| Compound | Space group | System | Method | Result | measured |
|---|---|---|---|---|---|
| Ba2MgH6 | P-3m1 | gap: G0W0, wavelength: 589, thickness: 500 | r2SCAN with independent particles and G0W0's gap | spread of the absorption onset energy E_onset between polarisations 0.34 eV; absorption coefficient at 589 nm 0.00 per μm; photovoltaic efficiency limit for an absorber thickness of 500 nm 0.0 %; electronic contribution to the relative permittivity at the independent-particle level 3.80; Abbe number V_d 26.4 | - |
| CuS2Sb | Pnma | - | r2SCAN with independent particles and HSE06's gap | spread of the absorption onset energy E_onset between polarisations 0.09 eV; electronic contribution to the relative permittivity at the independent-particle level 11.16; photovoltaic efficiency limit for an absorber thickness of 500 nm 20.5 %; absorption coefficient at 589 nm 3.98 per μm | - |
| Ag2HgS3SeSi | Cm | gap: HSE06, wavelength: 589, thickness: 500 | r2SCAN with independent particles and HSE06's gap | spread of the absorption onset energy E_onset between polarisations 0.38 eV; absorption coefficient at 589 nm 3.86 per μm; photovoltaic efficiency limit for an absorber thickness of 500 nm 23.4 %; electronic contribution to the relative permittivity at the independent-particle level 6.67 | - |
| CaO4Sr | C2 | gap: HSE06, wavelength: 589, thickness: 500 | r2SCAN with independent particles and HSE06's gap | spread of the absorption onset energy E_onset between polarisations 0.21 eV; absorption coefficient at 589 nm 0.00 per μm; photovoltaic efficiency limit for an absorber thickness of 500 nm 0.0 %; electronic contribution to the relative permittivity at the independent-particle level 2.97; Abbe number V_d 50.0 | - |
| MnPtTeO6 | P-31c | gap: HSE06, wavelength: 589, thickness: 200 | r2SCAN+U with independent particles and HSE06's gap | spread of the absorption onset energy E_onset between polarisations 0.01 eV; absorption coefficient at 589 nm 0.00 per μm; photovoltaic efficiency limit for an absorber thickness of 200 nm 1.1 %; electronic contribution to the relative permittivity at the independent-particle level 5.01; Abbe number V_d 15.6 | - |
| kesterite Ag2GeS4Zn | - | - | r2SCAN with independent particles and HSE06's gap | spread of the absorption onset energy E_onset between polarisations 0.20 eV; electronic contribution to the relative permittivity at the independent-particle level 6.02; photovoltaic efficiency limit for an absorber thickness of 30 nm 4.3 %; absorption coefficient at 589 nm 0.00 per μm | - |
| BaCu2O2 (barium copper oxide) | I4_1/amd | - | r2SCAN+rVV10 with independent particles and HSE06's gap | spread of the absorption onset energy E_onset between polarisations 0.65 eV; electronic contribution to the relative permittivity at the independent-particle level 5.07; photovoltaic efficiency limit for an absorber thickness of 500 nm 7.1 %; absorption coefficient at 589 nm 0.00 per μm | - |
| Cd2Ge7O16 | P-4b2 | gap: HSE06, wavelength: 589, thickness: 500 | r2SCAN with independent particles and HSE06's gap | spread of the absorption onset energy E_onset between polarisations 0.04 eV; absorption coefficient at 589 nm 0.00 per μm; photovoltaic efficiency limit for an absorber thickness of 500 nm 0.0 %; electronic contribution to the relative permittivity at the independent-particle level 3.29; Abbe number V_d 44.2 | - |
| DyAlCO | P63mc | gap: own, wavelength: 589, thickness: 500 | r2SCAN with independent particles and r2SCAN+rVV10's gap | spread of the absorption onset energy E_onset between polarisations 0.26 eV; absorption coefficient at 589 nm 0.00 per μm; photovoltaic efficiency limit for an absorber thickness of 500 nm 7.7 %; electronic contribution to the relative permittivity at the independent-particle level 7.03 | - |
| beta-MgMoO4 | - | gap: own, wavelength: 589, thickness: 500 | r2SCAN with independent particles and r2SCAN's gap | spread of the absorption onset energy E_onset between polarisations 0.18 eV; absorption coefficient at 589 nm 0.00 per μm; photovoltaic efficiency limit for an absorber thickness of 500 nm 0.0 %; electronic contribution to the relative permittivity at the independent-particle level 4.11; Abbe number V_d 19.8 | - |
| CdSb4Te7 | P-3m1 | - | r2SCAN+D4 with independent particles and HSE06's gap | spread of the absorption onset energy E_onset between polarisations 0.02 eV; photovoltaic efficiency limit for an absorber thickness of 500 nm 14.5 %; electronic contribution to the relative permittivity at the independent-particle level 30.67; absorption coefficient at 589 nm 92.55 per μm | - |
| pyrochlore Lu2O7Pt2 | - | gap: own, wavelength: 295, thickness: 500 | r2SCAN with independent particles and r2SCANh's gap | spread of the absorption onset energy E_onset between polarisations 0.00 eV; absorption coefficient at 295 nm 7.51 per μm; photovoltaic efficiency limit for an absorber thickness of 500 nm 1.1 %; electronic contribution to the relative permittivity at the independent-particle level 5.87; Abbe number V_d 17.8 | - |
| AgMgInSe3 (silver magnesium indium selenide) | Cm | - | r2SCAN+rVV10 with independent particles and HSE06's gap | spread of the absorption onset energy E_onset between polarisations 0.51 eV; electronic contribution to the relative permittivity at the independent-particle level 6.12; photovoltaic efficiency limit for an absorber thickness of 500 nm 26.7 %; absorption coefficient at 589 nm 5.08 per μm | - |
| CuMgInTe3 | Cm | - | r2SCAN+rVV10 with independent particles and HSE06's gap | spread of the absorption onset energy E_onset between polarisations 0.21 eV; electronic contribution to the relative permittivity at the independent-particle level 7.86; photovoltaic efficiency limit for an absorber thickness of 500 nm 28.9 %; absorption coefficient at 589 nm 9.27 per μm | - |
| chalcopyrite AlCuTe2 | - | gap: HSE06, wavelength: 1550, thickness: 500 | r2SCAN with independent particles and HSE06's gap | spread of the absorption onset energy E_onset between polarisations 0.08 eV; absorption coefficient at 1550 nm 0.00 per μm; photovoltaic efficiency limit for an absorber thickness of 500 nm 12.4 %; electronic contribution to the relative permittivity at the independent-particle level 7.91 | - |
| wurtzite ZnO | P63mc | - | r2SCAN with independent particles and HSE06's gap | spread of the absorption onset energy E_onset between polarisations 0.09 eV; electronic contribution to the relative permittivity at the independent-particle level 3.78; photovoltaic efficiency limit for an absorber thickness of 500 nm 11.9 %; absorption coefficient at 589 nm 0.00 per μm | electronic permittivity 3.72 (2H) |
| Cu2HgS3SiTe | Cm | gap: own, wavelength: 589, thickness: 500 | r2SCAN with independent particles and r2SCANh's gap | spread of the absorption onset energy E_onset between polarisations 0.19 eV; absorption coefficient at 589 nm 7.71 per μm; photovoltaic efficiency limit for an absorber thickness of 500 nm 28.9 %; electronic contribution to the relative permittivity at the independent-particle level 8.43 | - |
| Ba2YInTe5 (barium yttrium indium telluride) | Cmc2_1 | gap: HSE06, wavelength: 750, thickness: 500 | r2SCAN with independent particles and HSE06's gap | spread of the absorption onset energy E_onset between polarisations 0.01 eV; absorption coefficient at 750 nm 1.78 per μm; photovoltaic efficiency limit for an absorber thickness of 500 nm 28.1 %; electronic contribution to the relative permittivity at the independent-particle level 7.29 | - |
| HfVO4 (hafnium vanadium oxide) | C2/m | - | r2SCAN+U with independent particles and r2SCAN+U's gap | spread of the absorption onset energy E_onset between polarisations 0.37 eV; electronic contribution to the relative permittivity at the independent-particle level 4.91; absorption coefficient at 589 nm 2.95 per μm; photovoltaic efficiency limit for an absorber thickness of 30 nm 3.31 % | - |
| hexagonal Bi2Ge2Te5 | P-3m1 | gap: HSE06, wavelength: 193, thickness: 500 | r2SCAN+D4 with independent particles and HSE06's gap | spread of the absorption onset energy E_onset between polarisations 0.09 eV; absorption coefficient at 193 nm 69.43 per μm; photovoltaic efficiency limit for an absorber thickness of 500 nm 29.6 %; electronic contribution to the relative permittivity at the independent-particle level 31.92 | - |
| cubic BaO3Zr | - | gap: HSE06, wavelength: 589, thickness: 500 | r2SCAN with independent particles and HSE06's gap | spread of the absorption onset energy E_onset between polarisations 0.00 eV; absorption coefficient at 589 nm 0.00 per μm; photovoltaic efficiency limit for an absorber thickness of 500 nm 0.0 %; electronic contribution to the relative permittivity at the independent-particle level 4.14; Abbe number V_d 36.5 | electronic permittivity 4 |
| Cu3ZnV4O14 (copper zinc vanadium oxide) | P1 | - | r2SCAN+U with independent particles and r2SCAN+U's gap | spread of the absorption onset energy E_onset between polarisations 0.09 eV; electronic contribution to the relative permittivity at the independent-particle level 4.99; absorption coefficient at 589 nm 0.00 per μm; photovoltaic efficiency limit for an absorber thickness of 30 nm 4.74 % | - |
| VO (vanadium oxide) | Pmmn | - | r2SCAN+U with independent particles and r2SCAN+U's gap | spread of the absorption onset energy E_onset between polarisations 0.19 eV; electronic contribution to the relative permittivity at the independent-particle level 5.81; absorption coefficient at 589 nm 0.00 per μm | - |
| scheelite GeHfO4 | - | gap: HSE06, wavelength: 589, thickness: 500 | r2SCAN+rVV10 with independent particles and HSE06's gap | spread of the absorption onset energy E_onset between polarisations 0.07 eV; absorption coefficient at 589 nm 0.00 per μm; photovoltaic efficiency limit for an absorber thickness of 500 nm 0.0 %; electronic contribution to the relative permittivity at the independent-particle level 4.00; Abbe number V_d 54.7 | - |
| orthorhombic As2BaZn2 | - | - | r2SCAN+rVV10 with independent particles and HSE06's gap | spread of the absorption onset energy E_onset between polarisations 0.15 eV; electronic contribution to the relative permittivity at the independent-particle level 12.00; photovoltaic efficiency limit for an absorber thickness of 500 nm 13.3 %; absorption coefficient at 589 nm 13.24 per μm | - |
| K2NaInSb2 (potassium sodium indium antimonide) | Cmce | - | r2SCAN+rVV10 with independent particles and HSE06's gap | spread of the absorption onset energy E_onset between polarisations 0.35 eV; electronic contribution to the relative permittivity at the independent-particle level 8.51; photovoltaic efficiency limit for an absorber thickness of 500 nm 29.5 %; absorption coefficient at 589 nm 19.27 per μm | - |
| HgZn2Se3 (mercury zinc selenide) | Cc | gap: own, wavelength: 589, thickness: 500 | r2SCAN with independent particles and r2SCANh's gap | spread of the absorption onset energy E_onset between polarisations 0.03 eV; absorption coefficient at 589 nm 5.90 per μm; photovoltaic efficiency limit for an absorber thickness of 500 nm 31.3 %; electronic contribution to the relative permittivity at the independent-particle level 7.18 | - |
| Sr2Ca2Bi2O (strontium calcium bismuth oxide) | I4/mmm | gap: HSE06, wavelength: 248, thickness: 500 | r2SCAN with independent particles and HSE06's gap | spread of the absorption onset energy E_onset between polarisations 0.69 eV; absorption coefficient at 248 nm 97.41 per μm; photovoltaic efficiency limit for an absorber thickness of 500 nm 27.7 %; electronic contribution to the relative permittivity at the independent-particle level 8.16 | - |
| wolframite-type MgO4W | - | gap: HSE06, wavelength: 589, thickness: 500 | r2SCAN with independent particles and HSE06's gap | spread of the absorption onset energy E_onset between polarisations 0.22 eV; absorption coefficient at 589 nm 0.00 per μm; photovoltaic efficiency limit for an absorber thickness of 500 nm 0.0 %; electronic contribution to the relative permittivity at the independent-particle level 4.38; Abbe number V_d 29.6 | - |
| Cu2BeSiTe4 | I-42m | - | r2SCAN with independent particles and HSE06's gap | spread of the absorption onset energy E_onset between polarisations 0.26 eV; electronic contribution to the relative permittivity at the independent-particle level 9.67; photovoltaic efficiency limit for an absorber thickness of 500 nm 20.5 %; absorption coefficient at 589 nm 10.25 per μm | - |
| Pb2(BO3)Br | P321 | gap: own, wavelength: 589, thickness: 500 | r2SCAN with independent particles and r2SCAN's gap | spread of the absorption onset energy E_onset between polarisations 0.36 eV; absorption coefficient at 589 nm 0.00 per μm; photovoltaic efficiency limit for an absorber thickness of 500 nm 0.2 %; electronic contribution to the relative permittivity at the independent-particle level 4.25; Abbe number V_d 16.0 | - |
| wurtzite-stannite Cu2Se4SiZn | - | gap: own, wavelength: 589, thickness: 500 | r2SCAN with independent particles and r2SCANh's gap | spread of the absorption onset energy E_onset between polarisations 0.25 eV; absorption coefficient at 589 nm 2.97 per μm; photovoltaic efficiency limit for an absorber thickness of 500 nm 24.4 %; electronic contribution to the relative permittivity at the independent-particle level 7.30 | - |